{"compound": "ZrIr2In", "space_group": "I4/mmm", "system": "Sn substituting for In, 1 in 8", "method": "PBEsol", "electronic density of states near the Fermi level (within about 0.4 eV) [states/eV per atom]": 0.272}
{"compound": "Rh3AuZn4", "space_group": "#47", "system": "Cd-on-Au substitution, substitution level 1/4", "method": "PBEsol", "electronic density of states near the Fermi level (within about 0.4 eV) [states/eV per atom]": 0.334}
{"compound": "Ba7Ca", "space_group": "Fm-3m", "system": "La substituting for Ca, 1 in 4", "method": "HSE06", "electronic density of states near the Fermi level (within about 0.4 eV) [states/eV per atom]": 1.475}
{"compound": "Ca2Pd4Ga3Si", "space_group": "#115", "system": "Pt-on-Pd substitution (site 1 of 3), dopant: Pt, 25%", "method": "SCAN", "electronic density of states near the Fermi level (within about 0.4 eV) [states/eV per atom]": 0.461}
{"compound": "Fe2CoGaC", "space_group": "#10", "system": "Hg-on-Ga substitution, substitution level 1/6", "method": "HSE12s", "electronic density of states near the Fermi level (within about 0.4 eV) [states/eV per atom]": 0.158, "DOS spin polarization near EF [%]": -18.93, "net spin magnetization integrated over the cell [μB]": 50.31, "largest local magnetic moment (spin contribution) [μB]": 3.236}
{"compound": "CaPdGa11", "space_group": "#2", "system": "neutral Ga vacancy (12-fold site), calculated in a cell of 26 atoms", "method": "r2SCAN+SOC", "electronic density of states near the Fermi level (within about 0.4 eV) [states/eV per atom]": 0.334}
{"compound": "Pd3PtZnCd", "space_group": "#139", "method": "WC", "electronic density of states near the Fermi level (within about 0.4 eV) [states/eV per atom]": 0.721}
{"compound": "Ta2Ru3Co3", "space_group": "#99", "system": "Pt-on-Co substitution (next to 4 Co, 4 Ru and 4 Ta), substitution level 1/12", "method": "HSE06", "electronic density of states near the Fermi level (within about 0.4 eV) [states/eV per atom]": 0.572}
{"compound": "Ta2NbGa2", "space_group": "#127", "system": "Hf-on-Ta substitution, substitution level 1/12", "method": "PBEsol", "electronic density of states near the Fermi level (within about 0.4 eV) [states/eV per atom]": 0.403}
{"compound": "Ca2AgCu4As3", "space_group": "#21", "method": "LDA", "electronic density of states near the Fermi level (within about 0.4 eV) [states/eV per atom]": 0.304}
{"compound": "Mg9Si5", "space_group": "P63/m", "system": "Ga substituting for Si (site 2 of 3), 1 in 10", "method": "PBEsol+D3", "electronic density of states near the Fermi level (within about 0.4 eV) [states/eV per atom]": 0.218}
{"compound": "Pd4Ag5", "space_group": "#139", "method": "N12", "remark": "doubtful", "electronic density of states near the Fermi level (within about 0.4 eV) [states/eV per atom]": 0.568}
{"compound": "Ba6Bi3O2", "space_group": "#139", "method": "r2SCAN", "electronic density of states near the Fermi level (within about 0.4 eV) [states/eV per atom]": 0.669}
{"compound": "MoPtNi2", "space_group": "#62", "system": "neutral Ni vacancy (site 1 of 2), calculated in a cell of 32 atoms", "method": "r2SCAN", "electronic density of states near the Fermi level (within about 0.4 eV) [states/eV per atom]": 0.766}
{"compound": "HfTa3V4C8", "space_group": "#6", "system": "neutral Hf on the Ta site (site 1 of 3), calculated in a cell of 32 atoms", "method": "HSEsol", "electronic density of states near the Fermi level (within about 0.4 eV) [states/eV per atom]": 0.309}
{"compound": "NbSe2", "space_group": "#8", "system": "Sb-on-Se substitution (site 2 of 2), substitution level 1/24", "method": "GFN1-xTB (tight binding)", "remark": "doubtful: the cells may differ in a second way, such as a distortion that only some of them made, so their differences needn't come from the stated change", "electronic density of states near the Fermi level (within about 0.4 eV) [states/eV per atom]": 1.127}
{"compound": "cubic CuRh2O4", "system": "P-on-O substitution, substitution level 1/16", "method": "PBEsol", "electronic density of states near the Fermi level (within about 0.4 eV) [states/eV per atom]": 0.759, "net spin magnetization integrated over the cell [μB]": 0.000, "largest local magnetic moment (spin contribution) [μB]": 0.000}
{"compound": "LaRuIn5", "space_group": "#123", "system": "neutral In on the Ru site, calculated in a cell of 28 atoms", "method": "HISS", "electronic density of states near the Fermi level (within about 0.4 eV) [states/eV per atom]": 0.325}
{"compound": "HfTi5C3", "space_group": "C2/m", "method": "r2SCAN", "electronic density of states near the Fermi level (within about 0.4 eV) [states/eV per atom]": 0.603}
{"compound": "rhombohedral Ni3C", "system": "Ir-on-Ni substitution, substitution level 1/24", "method": "HSE06", "electronic density of states near the Fermi level (within about 0.4 eV) [states/eV per atom]": 0.358}
{"compound": "RuZn4Cd2", "space_group": "#139", "method": "r2SCAN", "electronic density of states near the Fermi level (within about 0.4 eV) [states/eV per atom]": 0.355, "enthalpy of mixing ΔH_mix from the Fm-3m end members RuZn6 and RuCd6 [meV/atom]": 70.49}
{"compound": "Ta3NbCo8", "space_group": "#115", "system": "neutral Ta vacancy (next to 12 Co and 4 Ta), calculated in a cell of 24 atoms", "method": "PBEsol", "electronic density of states near the Fermi level (within about 0.4 eV) [states/eV per atom]": 1.425, "DOS spin polarization near EF [%]": -7.13, "net spin magnetization integrated over the cell [μB]": 2.68, "largest local magnetic moment (spin contribution) [μB]": 0.199}
{"compound": "Ti2Ir", "space_group": "I4/mmm", "method": "r2SCAN", "electronic density of states near the Fermi level (within about 0.4 eV) [states/eV per atom]": 0.473}
{"compound": "Ca4RhPd3", "space_group": "#123", "system": "neutral Pd on the Rh site, calculated in a cell of 32 atoms", "method": "PBEsol", "electronic density of states near the Fermi level (within about 0.4 eV) [states/eV per atom]": 0.396}